DFT results

When NaHTe (P21/m) is calculated with PBEsol (remark: doubtful), the hole mass (harmonic mean over directions) is 0.593 m_e.
When thortveitite (Sc2Si2O7) (C2/m) (at 7.5 GPa) is calculated with r2SCAN, the hole mass (harmonic mean over directions) is 2.702 m_e.
When kesterite Ag₂ZnSiS₄ is calculated with PBEsol, the hole mass (harmonic mean over directions) is 0.916 m_e, the shear modulus (Hill average) is 20.91 GPa, the Young's modulus (Hill average) is 57.30 GPa, the elastic constant C11 is 96.16 GPa and the elastic constant C12 is 66.46 GPa.
We ran PBEsol on In₃GaAl₃P₇ (R3m, No. 160) ((0001) biaxial strain, ε = +1%) and found that its hole mass (harmonic mean over directions) is 0.269 m_e, its energy relative to the unstrained cell is 2.170 meV/atom and its mean in-plane stress, positive in tension is 1.569 GPa.
When Sn₃PtS₂Se₆ (P2/m, No. 10) is calculated with optB88-vdW, the hole mass (harmonic mean over directions) is 0.539 m_e.
We ran r2SCAN on Ag₂HgSiS₂Se₂ (Fmm2, No. 42) and found that its hole mass (harmonic mean over directions) is 0.682 m_e.
When Cs₃Ag₃As₂ (R3̄m, No. 166) is calculated with rMGGAC, the hole mass (harmonic mean over directions) is 1.196 m_e.
When ScInTe₃ (Cmc2₁, No. 36) is calculated with r2SCAN+D3(BJ), the hole mass (harmonic mean over directions) is 0.403 m_e.
We ran r2SCAN on Ca₄SnGeTe₆ (C2/m, No. 12) and found that its hole mass (harmonic mean over directions) is 0.306 m_e.
We ran PBEsol on Sc₂CuAgO₄ (C2/m, No. 12) (4.5 GPa) and found that its hole mass (harmonic mean over directions) is 1.215 m_e.
We ran r2SCAN+D3(BJ) on C4H9N7 (P21/m) (at 8 GPa) (remark: doubtful) and found that its hole mass (harmonic mean over directions) is 4.320 m_e.
When C₆H₉N₃S₂ (P2₁, No. 4) ((001) biaxial strain, ε = +1.2%) is calculated with r2SCAN+D3(BJ)-ATM (remark: doubtful), the hole mass (harmonic mean over directions) is 9.027 m_e.
When SrBi₂O₄ (C2/m, No. 12) (3 GPa) is calculated with LDA (remark: doubtful), the hole mass (harmonic mean over directions) is 1.553 m_e.
We ran r2SCAN on PbAs₂O₆ (P3̄1m, No. 162) (lattice parameters set to PbV₂O₆ values) and found that its hole mass (harmonic mean over directions) is 0.640 m_e.
When BaPb₂Te₃ (P3̄m1, No. 164) is calculated with PBEsol, the hole mass (harmonic mean over directions) is 0.337 m_e.
When RbKCdO2 (I4mm) (+1.5% biaxial strain in the (001) plane) is calculated with revTPSS, the hole mass (harmonic mean over directions) is 2.287 m_e, the energy relative to the unstrained cell is 0.950 meV/atom and the mean in-plane stress, positive in tension is 0.536 GPa.
When GaBN₂ (P4̄m2, No. 115) (+2% axial strain in the [110] direction) is calculated with PBEsol (remark: doubtful: the result may have an error that comes from the set-up or the analysis), the hole mass (harmonic mean over directions) is 0.546 m_e.
We ran PBEsol+D3(BJ) on α-cristobalite GeO2 (P41212) (-0.8% uniaxial strain along [110]) and found that its hole mass (harmonic mean over directions) is 2.437 m_e, its energy relative to the unstrained cell is 0.118 meV/atom and its uniaxial stress, positive in tension is -0.160 GPa.
When SrO₂ (Pnma, No. 62) ((010) biaxial strain, ε = +0.5%) is calculated with PBEsol (remark: doubtful), the hole mass (harmonic mean over directions) is 1.548 m_e.
When Ca₂CuWO₆ (C2/m, No. 12) is calculated with r2SCAN (remark: doubtful), the hole mass (harmonic mean over directions) is 0.925 m_e.
When CaPb₂Te₃ (Immm, No. 71) ([010] axis strained by +1%, remaining dimensions unchanged) is calculated with BLYP, the hole mass (harmonic mean over directions) is 0.179 m_e.
We ran SCAN on Mg₂TiO₄ (P3̄m1, No. 164) and found that its hole mass (harmonic mean over directions) is 2.585 m_e.
When Ba2SrTi3O9 (Amm2) (-4.5% biaxial strain in the (010) plane) is calculated with PBEsol, the hole mass (harmonic mean over directions) is 1.134 m_e, the energy relative to the unstrained cell is 63.06 meV/atom and the mean in-plane stress, positive in tension is -19.60 GPa.
We ran PBEsol on KCdCO₃F (P6̄m2, No. 187) (remark: doubtful) and found that its hole mass (harmonic mean over directions) is 5.819 m_e.